First-principles data

formula; space group; method; remark; formation energy [eV atom⁻¹]
AlWO4; Cmmm; mBEEF; doubtful: it includes the strain energy of another functional's geometry; -2.6